Calculated properties

Task: estimate the r2SCAN+rVV10 result for Sr3Sb2O [Cmcm].
Answer: g(EF) 0.15 per eV per atom

Q: What does r2SCAN give for monoclinic YAg2SbSe4 [#10]?
A: The electron occupation of the 4d subshell per silver atom is 9.9, the centroid of the occupied Ag 4d PDOS (E_VBM = 0) is -3.90 eV, the electron occupation of the 4d subshell per yttrium atom is 1.8, the electron occupation of the 5s subshell per antimony atom is 1.9, the centroid of the occupied Sb 5s PDOS (E_VBM = 0) is -8.85 eV and the electron occupation of the 5p subshell per antimony atom is 2.4.

Q: What does r2SCAN+rVV10 give for cubic Ce3IrI3 [#214]?
A: The Js is 0.072 T and the spin polarization of the density of states at the Fermi level is -9 %.

Q: What does r2SCAN+rVV10 give for monoclinic Li3TlTh2Te6 [#12]?
A: The energy above the hull (EAH) is 60 meV per atom, the E_coh is 4.06 eV atom⁻¹, the ρ_calc is 6.43 g/cc and the E_form (SOC) is -1.134 eV atom⁻¹.

Task: estimate the r2SCAN+rVV10 result for MgCdSe2 [Pmc21].
Answer: second-order elastic constant C11 73.9 GPa, second-order elastic constant C12 44.4 GPa, second-order elastic constant C13 38.0 GPa, second-order elastic constant C22 72.6 GPa, second-order elastic constant C23 37.7 GPa and second-order elastic constant C33 81.7 GPa

Q: What does r2SCAN give for hexagonal SrFe3Ge2 [#194]?
A: The ratio of absorption cross-section to particle volume for a small sphere suspended in water at wavelengths of 400 to 700 nm is 23 μm²/μm³ and the ratio of absorption cross-section to particle volume for a small sphere suspended in water at wavelengths of 700 to 1350 nm is 6.3 μm²/μm³.

Q: What does r2SCAN shifted to the HSE06 gap + spin-orbit coupling give for tetragonal La2Zr2O5Te2 [#139]?
A: The ordinary index no at 589 nm (E ⊥ c) is 2.80 and the n (E ∥ c, λ = 589 nm) is 2.65.

Task: estimate the r2SCAN+rVV10 result for triclinic C11H11ClN2O2S [#2].
Answer: splitting of the top two valence bands 0.05 eV

Task: estimate the r2SCAN result for RhPdSn [P63/mmc].
Answer: incompressibility 176 GPa

Q: What does r2SCAN give for orthorhombic LaGaO3 [#74]?
A: The a-axis hole effective mass is 1.3 m_0, the hole eff. mass (c direction) is 1.9 m_0 and the hole mass along the b-axis is 2.1 m_0.

Q: What does r2SCAN give for orthorhombic SrYAgS3 [#62]?
A: The formation energy is -1.85 eV atom⁻¹.

Task: estimate the r2SCAN result for tetragonal Sr2RhIr3As4 [#115].
Answer: electron occupation of the 4d subshell per rhodium atom 8.3, occupied Rh 4d band centre relative to EF -2.76 eV, electron occupation of the 5d subshell per iridium atom 8.1, occupied Ir 5d band centre relative to EF -3.07 eV, electron occupation of the 4s subshell per arsenic atom 1.6 and occupied As 4s band centre relative to EF -12.09 eV

Q: What does r2SCAN give for monoclinic Fe3TeO8 [#3]?
A: The asymptotic Curie temperature is -634 K and the magnon bandwidth is 98 meV.

Q: What does r2SCAN give for tetragonal FeCo3Ir4 [#139]?
A: The Bader partial charge averaged over Fe sites is 0.78 e, the Bader partial charge averaged over Co sites is 0.46 e and the Bader partial charge averaged over Ir sites is -0.54 e.

Task: estimate the r2SCAN result for monoclinic Mg4PdSn [#15].
Answer: Mg–Pd nearest-neighbor distance 2.64 Å and Mg–Sn nearest-neighbor distance 2.98 Å

Q: What does r2SCAN+U+rVV10 give for FeCl2 [C2/m]?
A: The hole density-of-states effective mass is 13 m_0, the effective density of states for holes at room temperature is 1.2e+21 cm^-3 and the VB1–VB2 splitting in the spin channel of the VBM is 0.57 eV.

Task: estimate the r2SCAN+rVV10 result for tetragonal AuSn5Sb4 [#139].
Answer: second-order elastic constant C11 98.7 GPa, second-order elastic constant C12 61.3 GPa, second-order elastic constant C13 28.5 GPa, second-order elastic constant C33 134 GPa, second-order elastic constant C44 10.7 GPa and second-order elastic constant C66 59.6 GPa

Task: estimate the r2SCAN result for orthorhombic La2GaGe3 [#69].
Answer: formation energy -0.76 eV atom⁻¹

Q: What does r2SCAN give for tetragonal MgIn15Sn4 [#123]?
A: The CIELAB lightness L* is 95, the colour parameter a* is 0.00, the CIELAB yellow-blue coordinate b* is 0.00 and the chroma C* is 0.00.

Q: What does r2SCAN give for orthorhombic Y2NiRu [#38]?
A: The interband imaginary permittivity ε″ at 0.5 eV is 72, the interband imaginary permittivity ε″ at 0.75 eV is 50, the interband imaginary permittivity ε″ at 1 eV is 38, the interband imaginary permittivity ε″ at 1.25 eV is 33, the interband imaginary permittivity ε″ at 1.5 eV is 28 and the interband imaginary permittivity ε″ at 2 eV is 22.

Task: estimate the r2SCAN+rVV10 result for monoclinic Sb3SBr7 [#8].
Answer: electron occupation of the 5s subshell per antimony atom 1.9, centroid of the occupied Sb 5s PDOS (E_VBM = 0) -7.68 eV, electron occupation of the 5p subshell per antimony atom 2.2, electron occupation of the 3p subshell per sulfur atom 4.5, centroid of the occupied S 3p PDOS (E_VBM = 0) -2.48 eV and electron occupation of the 4p subshell per bromine atom 5.3

Q: What does r2SCAN give for monoclinic Rb4AuSb [#15]?
A: The Au–Au nearest-neighbor distance is 3.37 Å, the Rb–Au nearest-neighbor distance is 3.50 Å and the Rb–Sb nearest-neighbor distance is 3.69 Å.

Task: estimate the r2SCAN result for orthorhombic ScIr5 [#65] (remark: metallic, and in good metals electrons carry most of the heat).
Answer: bulk-to-shear modulus ratio 1.73, longitudinal elastic wave velocity (vl) 5.25 km/s, speed of sound (transverse waves) 3.00 km/s, average speed of sound 3.33 km/s, θD 404 K and lower limit of lattice thermal conductivity 1.0 W/m·K

Q: What does r2SCAN+rVV10 give for tetragonal Cu2InGaTe4 [#82]?
A: The second-order elastic constant C16 is 0.4 GPa.